Computed values

When LiGaTe₂ [I4/mcm, #140] is calculated with vdW-DF-cx, the formation energy is -0.6 eV atom⁻¹.